## La2IrPd3Ge4 in P4mm
r²SCAN results
elastic constant (C11): 187 GPa
elastic constant (C12): 73.0 GPa
elastic constant (C13): 114 GPa
elastic constant (C33): 167 GPa
elastic constant (C44): 49.0 GPa
elastic constant (C66): 22.3 GPa

## cubic TiS2 in Fd-3m, no. 227
r²SCAN results
wavelength (dip in reflectance): 440 nm
reflectance (dip in reflectance): 25 %

## AcAu3Si in I4mm
r²SCAN results
states at the Fermi level: 0.45 per eV per atom

## YAu4Al3 in P4/mmm, no. 123
r²SCAN results
mean Bader basin volume (Y): 16.8 Å³
mean Bader basin volume (Au): 26.7 Å³
mean Bader basin volume (Al): 8.7 Å³